Simulation summary

Compound & Symmetry & System & Theory & Remark & Result \\
\hline
gas-phase reaction HfF2(OH)2 → HfF2(OH) + OH & - & - & PBE0-D3(BJ) & - & interatomic distance from hafnium to the oxygen atom of the leaving ligand in the reactant 1.900 Å; cumulative Wiberg-Mayer bond order of the leaving ligand to the remaining fragment 1.04; k$_{rel}$ (relaxed force constant) of the bond undergoing dissociation 300 N/m; Σq_Bader over the atoms of the leaving ligand, reactant state -0.66 e; electronic dissociation energy to unrelaxed fragments 566 kJ/mol \\
amorphous In-Ga-Zn oxide (In:Ga:Zn = 1:3:2) & - & O atom (neighbours Ga at 1.90 Å (which has 4 O), Ga at 2.04 Å (5 O), Zn at 2.05 Å (4 O); 2.38 Å from the defect) at an O vacancy (charge +2; the missing O was bonded to 2 In, 1 Ga and 1 Zn; nearest metals In at 2.1 Å, Ga at 2.2 Å, Zn at 2.5 Å, Zn at 3.6 Å and In at 3.6 Å), 1 eV broadening, energy scale calibrated to ZnO's measured peak & LAK with a full core hole on r2SCAN geometries & not checked against measurements; a learned potential made the glass & O K-edge XAS peak cross-section (1st of 3 peaks) 0.95 Mb; O K-edge XAS intensity at the top of peak 2 of 3 (as a cross section) 0.95 Mb; O K-edge XAS peak height (absolute cross section, 3rd of 3 peaks) 0.33 Mb \\
the aqueous half-reaction [Ni(OH)2(H2O)4]⁺ + H⁺ + e⁻ ⇌ [Ni(OH)(H2O)5]⁺ & - & - & ωB97M-V/SMD//B3LYP-D4 with 12 explicit outer waters & the method's mean absolute error on like measurements is 0.19 V & standard potential E° vs. SHE 2.50 V \\
the aqueous cleavage of the Si-N bond of Si(NHSiH3)2F-NHSiH3 (a cluster model of silicon nitride) by water (helped by NH4⁺) & - & 3 further explicit waters, etchant at 1 mol/L, associative path & PBE0-D3(BJ)/SMD//B3LYP-D4 & this method missed its lab check; ωB97M-V's Si-N barriers are far below those from measured etch rates & activation free energy at 25 °C (largest rise from the reactants or any earlier minimum) 69.2 kJ/mol; log10 of the Eyring rate constant per bond (s⁻¹) at 25 °C and 1 M etchant 0.7 \\
sinoite (disilicon dinitride oxide) & - & V$_{O}$–V$_{Si}$, charge -1, spin 1/2, about C1 symmetry, nucleus: Si with 1 O at 1.64 Å and 3 N at 1.69 to 1.76 Å, 1.69 Å from the atom with the most spin & hybrid DFT (HSE06) & the isotropic part lacks core polarization & weakest principal silicon-29 hyperfine coupling 28.1 MHz; median-magnitude eigenvalue of A(²⁹Si) 34.7 MHz; ²⁹Si HF tensor principal value A$_{ii}$ (largest in magnitude) 35.4 MHz \\
interstitial F at the Σ5 (210)[001] symmetric tilt grain boundary in fluorite NiSi$_{2}$ & - & 1.30 nm² per solute atom & RPBE & not checked against measurements; the cut leaves faces that lie above the crystal's plain ones & Rice-Wang change in cleavage work per impurity atom (negative when embrittling), impurity left in place on cleavage -1.61 eV \\
Ca/Ta co-substituted wurtzite GaN with cation-site fractions of 16.7% Ca and 8.33% Ta & - & relaxed lattice parameters and positions (zero stress), one Ga$_{36}$Ca$_{8}$Ta$_{4}$N$_{48}$ SQS, no configurational averaging & hybrid DFT (HSE06) & not checked against measurements & kt2 (electromechanical coupling) 3.1 % \\
bare (111) face of copper & - & reaction Hf(NMe2)4 → C8H23HfN4* + H* (by C-H scission; Hf(NMe2)4 = tetrakis(dimethylamido)hafnium) at a full inhibitor layer of 3-hexyne (bound by hexyne → C6H9* + ½ H2; 2.7 per nm²), less one molecule per cell,, simulation cell cross-section 1.48 nm² & optB88-vdW//r2SCAN+rVV10 & not checked against measurements; an unconfirmed saddle; the inhibitors move aside, over an unknown barrier & TS energy relative to separated reactants 0.01 eV; reaction barrier from the adsorbed state 1.08 eV \\
PdZrSi & Pnma & r2SCAN-relaxed structure, b < a < c & PBEsol + Boltzmann transport with a constant mean free path & not checked against measurements & transverse orbital magnetoresistance Δρ/ρ at Bλ = 100 T nm (averaged over three axes) 4.3 %; transverse orbital magnetoresistance Δρ/ρ at Bλ = 1000 T nm (averaged over three axes) 130 %; three-axis-averaged longitudinal orbital magnetoresistance at Bλ = 100 T·nm 1.2 %; three-axis-averaged longitudinal orbital magnetoresistance at Bλ = 1000 T·nm 16 % \\
fluorine incorporated in place of oxygen in an amorphous oxide of In, Ga and Zn in the atomic ratio 5:1:3 & - & parent site O, CN = 3: Ga (1.85 Å), Zn (1.94 Å), Zn (1.95 Å) & DD-PBE0 & a learned potential made the glass; not checked against measurements; one site in one model & (+/-) thermodynamic transition level below the conduction band edge -0.29 eV \\
amorphous SiO$_{2}$ film surface with an areal OH density of 4.1/nm² & - & reaction O-H* + TiCl4 → O-TiCl3* + HCl at a full inhibitor layer of acetic acid (bound by AcOH + OH* → C2H3O2* + H2O; 3.4 per nm²), 1.45 nm² periodic slab, gas held at 10 Pa & transition-state theory on optB88-vdW//r2SCAN+rVV10 & not checked against measurements; one patch of a glass that a learned potential made; the slab has a lower form; with estimated vibrations & log10 of the site-normalised net rate (s⁻¹) at 150 °C, parallel reactions not considered -6.7; log10 of the site-normalised net rate (s⁻¹) at 250 °C, parallel reactions not considered -5.5; log10 of the site-normalised net rate (s⁻¹) at 350 °C, parallel reactions not considered -4.7 \\
bare RuAl(110) & - & intact adsorbed AlMe2(OiPr), coverage 1.00 per nm² & r2SCAN on r2SCAN+rVV10 geometries & at best metastable, as a reacted form is lower & post-adsorption work function φ 3.91 eV \\
Si(111), with one H on each top Si atom & - & etch step (*Si)GeH2F + H2O(g) → *SiH + GeH2F(OH)(g) (H2O breaking the last Ge-Si back bond), 1.15 nm² cell & transition-state theory on HSE06-D3(BJ)//r2SCAN+rVV10 with a CCSD(T) cluster correction & r2SCAN+rVV10 missed its lab check on barriers & common logarithm of the rate in s⁻¹ per empty site for crossing the barrier from the gas at 1 Torr and 25 °C -25.5; common logarithm of the rate in s⁻¹ per empty site for crossing the barrier from the gas at 1 Torr and 250 °C -13.6; common logarithm of the rate in s⁻¹ per empty site for crossing the barrier from the gas at 1 Torr and 600 °C -7.1; log10 of the rate constant in s⁻¹ for reaction from the adsorbed state at 25 °C -19.5; log10 of the rate constant in s⁻¹ for reaction from the adsorbed state at 250 °C -6.3 \\
SiHFBr → SiHBr + F (gas phase) & - & - & PBE0-D3(BJ)//ωB97X-D3(BJ) & not checked against measurements & BDE(0 K) 5.09 eV \\
reaction TiCp2* + H* → Ti(Cp)* + CpH* on N/Ti-terminated TiN(100) & - & - & harmonic transition-state theory on RPBE//rev-vdW-DF2 & the saddle is only one stage's, and another may be higher; DFT didn't follow the whole path & log10 k$_{fwd}$ (s⁻¹ per site, unit coverages) at 200 °C 1.2; log10 k$_{fwd}$ (s⁻¹ per site, unit coverages) at 300 °C 3.2; log10 k$_{fwd}$ (s⁻¹ per site, unit coverages) at 400 °C 4.6; log10 of the reverse rate constant in s⁻¹ at 300 °C, per site at unit coverages 3.4 \\
cluster of 3 Ru atoms on Ta(110) & - & lowest total energy among the structures sampled, no cluster-surface reaction & RPBE & the same calculation in r2SCAN+rVV10 missed its lab check & energy gain per atom on clustering of isolated adatoms (positive if clustering is favorable) -0.15 eV; energy required to detach a single atom from the cluster onto the bare surface as an isolated adatom -0.17 eV; energy per atom relative to the bulk metal -0.28 eV; per-atom atomization energy of the supported cluster, to free atoms and the bare surface 6.26 eV \\
SnO2 (P42/mnm) with W on 2.08% of the Sn sites (5.7×10²⁰ cm⁻³) & - & periodic array of neutral dopants, at the undoped r2SCAN lattice, no spin-orbit coupling & LAK on r2SCAN geometries & not checked against measurements & Fermi energy measured from the bottom of the conduction band 0.837 eV \\
short-circuited TiN(111)/Pca2_1-Hf$_{0.5}$Zr$_{0.5}$O$_{2}$(001)/TiN(111) heterostructure with each electrode terminated by its Ti plane & - & film: 8 cation layers of ordered alloy, electrodes: rock-salt TiN strained to film, model: abrupt and single-domain, P reference: cubic fluorite, top interface: 1/2 N added per outermost cation, P direction: away from top & LDA on r2SCAN+rVV10 geometries & the same calculation in HSE06 missed its lab check; the film became distorted at an interface & Schottky barrier for electrons Φ$_{Bn}$ (P away from the contact) 0.96 eV; conduction-band offset from the electrode Fermi level (P toward the interface) 0.39 eV; hole injection barrier at the electrode from which the polarization points away 3.00 eV; hole Schottky barrier height with polarization pointing toward the interface 3.57 eV \\
the gas-phase reaction Sc(OMe)3 + H2O → Sc(OH)(OMe)2 + MeOH & - & - & transition-state theory on r2SCAN-D4//PBE0-D3(BJ) & not checked against measurements; the saddle lies below the separated products; the reactants first form a complex; the barrier from the reactants' complex may be much higher & log10(k′/s⁻¹), with k′ the pseudo-first-order rate constant at 100 Pa co-reactant and 200 °C 6.8 \\
gas-phase ion-pair formation e⁻ + Hf(NMe2)2(OMe) → Hf(NMe2)2⁺ + OCH3⁻ + e⁻ & - & - & r2SCAN-D4//ωB97X-D3(BJ) & not checked against measurements & thermodynamic energy threshold E$_{thr}$ at 0 K 9.20 eV \\
water-induced Si–Cl bond scission in the Si(SiH$_{3}$)$_{3}$–Cl cluster model of post-halogen-etch Si in aqueous media & - & model with 3 extra explicit waters, reacting associatively in pure water & PBE0-D3(BJ)/SMD//B3LYP-D4 & this method missed its lab check; no saddle was found, so a constrained structure stands in for it & Gibbs free energy of the first transition state (Si-O bond formation) relative to the separated reactants at 25 °C 28.2 kJ/mol \\
gas-phase reaction Fe(triaz)3 → Fe(triaz)2 + triaz & - & triaz: 1,3-diisopropyltriazenido & a collision-limit estimate on ωB97M-V//PBE0-D3(BJ) & not checked against measurements; the functionals disagree widely; a ground state's spin is unsure & upper-limit estimate of log10(k$_{∞}$ / s⁻¹) at T = 200 °C 4.7; upper-limit estimate of log10(k$_{∞}$ / s⁻¹) at T = 300 °C 8.3; upper-limit estimate of log10(k$_{∞}$ / s⁻¹) at T = 400 °C 10.8 \\
atomic Cl adsorbed on Sc/Si-terminated ScSi(010) (axes c < a < b) & - & - & optB88-vdW//rev-vdW-DF2 & the same calculation in rev-vdW-DF2 missed its lab check; the program warned about an electronic state & E$_{ad}$ (negative = bound) -4.87 eV; reaction energy of formation from gaseous HCl and gaseous H$_{2}$ -2.67 eV \\
gas-phase dissociative electron attachment e⁻ + Ti(OEt)4 → Ti(OEt)3⁻ + OEt & - & - & r2SCAN-D4//ωB97X-D3(BJ) & not checked against measurements; a structure keeps a stray imaginary mode & thermodynamic energy threshold E$_{thr}$ at 0 K 4.05 eV \\